Within PBE, the point defect Cr_Fe in Fe₂Ni (I4/mmm) (10% Cr-doped, under -2% (001) epitaxial strain) (remark: doubtful) is found to have a density of states within about 0.4 eV of the Fermi level of 0.887 states/eV per atom, a spin polarisation near the Fermi level of -18.54 %, a net spin moment of the cell of 22.04 μB and a largest spin moment on one atom of 2.446 μB.
Within PBE+D3(BJ), the point defect Ta_W in NbWS₃Te (P3m1) (substitution level 1/4) (remark: doubtful) is found to have a density of states within about 0.4 eV of the Fermi level of 0.589 states/eV per atom.
Within r2SCAN, SnSi3 (P1) is found to have a density of states within about 0.4 eV of the Fermi level of 0.102 states/eV per atom.
The neutral point defect Rhᵢ in Rh (simulation box of 27 atoms) was studied in PBE, where its density of states within about 0.4 eV of the Fermi level equals 1.370 states/eV per atom.